DFT results

Crystal  Symmetry  System  Method  Remark  Result
B2 NiAl  Pm$\bar{3}$m  -  PBE  -  mean density of states in a window of roughly ±0.2 eV centred on E$_F$ 0.425 states/eV per atom; mean magnitude of the group velocity on the Fermi surface 7.261 10⁵ m/s; Drude plasma energy ħω_p averaged over directions 7.174 eV; mean ρ$_0$ × λ over crystal directions 7.270 10⁻¹⁶ Ω m²
Ni-Ru compound NiRu  Pm$\bar{3}$m  -  PET-OMat-S (machine-learned potential)  -  average volume per atom 12.3 A^3/atom
In$_3$GaP$_4$ (indium gallium phosphide)  P$\bar{4}$3m  -  PBE  -  unit cell dimension a 5.844 Å; density ρ 4.476 g/cc; avg. NN distance r$_{NN}$ 2.477 Å; d$_{min}$(In–first shell) 2.569 Å; longest In–X distance (X = first-shell neighbor) 2.569 Å
Ta2V3CN4  Cm  -  PBE+rVV10L  doubtful: it includes the strain energy of another functional's geometry  formation energy per atom -1.01 eV/atom
LuScO$_3$ (lutetium scandium oxide)  R3m  -  PW91  -  computed smallest valence-to-conduction band gap at the same k-point 3.324 eV
WTi$_2$VS$_8$ (tungsten titanium vanadium sulfide)  Cmm2  +1.2% isotropic strain within the (001) plane  r²SCAN  -  mean density of states in a window of roughly ±0.4 eV centred on E$_F$ 0.594 states/eV per atom; strain-induced change in total energy 3.104 meV atom⁻¹; mean in-plane normal stress in the tension-positive convention 2.243 GPa
B2 TiCo  Pm-3m  -0.75% uniaxial strain along [111]  MEAM (force field)  -  average volume per atom 12.4 A^3/atom
LiInO2  P41212  -  PBEsol  -  bulk modulus 67 GPa